{"formula": "Sn2LaKO6", "sg": "P4/mmm, No. 123", "case": "+1.5% uniaxial strain along [001]", "xc": "DFT (PBEsol)", "strain energy Es [meV per atom]": 2.152, "uniaxial stress (tension positive) [GPa]": 3.550}